{"compound": "freestanding (100) film of orthorhombic TiO2 (brookite, space group Pbca) with a thickness of 6 cation layers", "system": "orientation given for a 9.2 × 5.4 × 5.1 Å bulk cell, each surface carrying 1 adsorbed HCl per 28 Å²", "method": "LDA on r2SCAN+rVV10 geometries", "remark": "not checked against measurements; these methods wrongly put other TiO2 phases below rutile", "E − E(bulk P42/mnm rutile + free HCl) at 0 K [meV per cation]": 61.3, "energy of the bulk counterpart above bulk rutile (P42/mnm) [meV per cation]": -31.7}